formula, system, functional, remark, result
p(2×2) asymmetric-dimer reconstruction of clean Ge(100), "C atom (bonded to H, N and C; C-N 1.34 Å, C-C 1.41 Å) of intact adsorbed pyrrole, surface coverage 0.78 nm⁻²", r2SCAN ΔSCF on r2SCAN+rVV10 geometries, "less sure, as electrons probably drifted into a level that the hole pulls down", "C 1s core-level binding energy (CLBE, from the surface's pre-adsorption vacuum level, aligned to one measured peak) 290.34 eV"
a-In-Ga-O (cation ratio In:Ga = 1:1), "Ga atom (bonded to 4 O; 2.72 Å from the defect) at interstitial H (charge +1; as a hydroxyl; nearest metals In at 2.5 Å, Ga at 2.5 Å, Ga at 2.7 Å, Ga at 3.1 Å and Ga at 3.1 Å)", DFT (r2SCAN), "not checked against measurements; a learned potential made the glass; includes a lasting rearrangement of the glass; without the cell's charged background, about 0.2 eV higher per unit of positive charge; with the core hole its sign may differ", "ΔE_B(Ga 1s, initial state) with respect to the pristine-film Ga average 0.02 eV; Ga 1s binding energy shift without final-state effects, relative to the same atom in the absence of the defect -0.06 eV"
wurtzite-structure AlN containing 16.7 at.% magnesium and 16.7 at.% hafnium relative to total cations, "(0001) epitaxial film, biaxial strain of +2%, alloy modelled by one Al32Mg8Hf8N48 SQS, spatially uniform P reversal passing through hexagonal BN-like layers", DFT-PBEsol, not checked against measurements, "transition-state energy for polarization switching, relative to the initial polar state 107.7 meV per formula unit; reaction energy of polarization switching, E_final − E_initial, without dopant rearrangement -6.3 meV per formula unit; switched charge density along c divided by two (P_s) 100.8 μC/cm²"
NbBr5 adsorbed on Si-terminated NbSi2(10-12) precovered with 5.2 I per nm², 1.53 nm² cell, optB88-vdW//rev-vdW-DF2, the same calculation in rev-vdW-DF2 missed its lab check on clean surfaces; an adsorbed state may be short-lived; it may split as it lands; it binds differently on the clean surface, ΔE_ads relative to the clean surface (positive = weaker adsorption) 1.66 eV